formula  symmetry  system  method  remark  result  observed
tetragonal Rh3Sc2Ca  P4/mmm, no. 123  (001) face  r2SCAN  -  work function 2.4 eV  -
monoclinic As4S5  P21/m, no. 11  -  r²SCAN+D4  -  energy of a vacancy of S in a face 0.29 eV  -
cubic Er2Ge2O7  -  -  HSE06  4f moments left out  magnetic moment 0.0 μB/atom  -
orthorhombic In2CaS4  Pnma, no. 62  (001) face  r²SCAN+rVV10  -  surface energy 0.7 J/m2  -
monoclinic ordered Mn3Sn0.125Si0.875O4F2  Cm, no. 8  -  r²SCAN+U  -  magnetic moment 0.0 μB/atom  -
tetragonal Al2Ga2La  I4/mmm, no. 139  -  r2SCAN  -  shear modulus 38 GPa; Young's modulus 99 GPa  -
monoclinic ordered Mg0.6Hg0.4Se  C2, no. 5  -  r²SCAN+rVV10  -  density 5.32 g/cm³; energy above competing phases 34 meV/atom; cohesive energy 3.00 eV/atom  -
orthorhombic SnZnCu2Se2S2  Fmm2, no. 42  -  r²SCAN+rVV10  -  formation energy -0.5 eV/atom  -
Y2Ni2In  P4/mbm  -  r2SCAN  -  magnetic moment 0.0 μB/atom  -
monoclinic BiSrO3  -  -  r²SCAN+rVV10  -  density 7.47 g/cm³; energy above competing phases -11 meV/atom; cohesive energy 4.67 eV/atom  -
orthorhombic Na2SiO3  Cmc21, no. 36  -  r²SCAN+rVV10  -  formation energy -2.6 eV/atom  formation enthalpy = -360 kcal/mol (298 K)
orthorhombic MnB2O4  Pbcn, no. 60  (001) face  r²SCAN+U  -  ionization potential 5.6 eV  -
SrAg2In5  Immm  -  r2SCAN  -  density 7.24 g/cm³; energy above competing phases 22 meV/atom; cohesive energy 2.70 eV/atom; states at Fermi level 0.32 per eV per atom  -
cubic PtNiSi  F-43m, no. 216  -  r2SCAN  -  volume 14 Å³/atom  -
trigonal Ag2Pd7  P-31m, no. 162  (0001) face  RPBE  -  work function 5.1 eV  -
LaYO2  R-3m  neutral O vacancy, O-rich  r2SCAN  -  formation energy 6.8 eV  -